At the r²SCAN level, Ca2W2N5 [C2/m] shows a computed band gap of 0.00 eV. According to r²SCAN, Bi substituting for Se in a sheet of Sn2S3Se (1 in 6) has a lattice constant a of 7.412 Å, a lattice constant b of 12.92 Å, a height between the outermost atoms of 3.791 Å, a mean distance from the doped site to its 3 nearest neighbours of 3.003 Å and a change in area per atom of 0.395 %. According to TM, a two-dimensional structure of monoclinic Sb<sub>2</sub>Se<sub>3</sub> [#14] (2 layers) has a mean electron effective mass of 0.37 electron masses. At the GGA-PBEsol level, Ga substituting for Fe (15-fold site) in Fe5Si3 [P63/mcm] (1 in 20) shows a density of states within about 0.4 eV of the Fermi level of 0.846 states/eV per atom, a spin polarisation near the Fermi level of -29.35 % and a largest spin moment on one atom of 1.773 μB.